Simulation summary

Task: estimate the PET-OMAD-S (machine-learned potential) result for BaCaZn2Ge2 (space group P-3m1).
Answer: energy of formation -0.5 eV/atom

Task: estimate the LDA result for ZrTi6Si4 (space group R-3m) (remark: doubtful: it includes the strain energy of another functional's geometry).
Answer: energy of formation -0.7 eV/atom